RPBE on rescaled PBEsol geometries gives the B step (close-packed, with a triangular microfacet) on the N-ended (111) surface of TiN in Fm-3m (unreconstructed, one layer high, from the vicinal (553) surface with terraces 11.2 Å wide, second lowest-energy edge termination in PBEsol at midway chemical potentials, whose least coordinated atom is N with 2 neighbours, with 0.33 more N atoms per period than the crystal and its terraces would have) (remark: such dipoles came out smaller than the few measured ones) a step dipole moment per repeat unit (positive when it reduces the work function) of -0.184 D.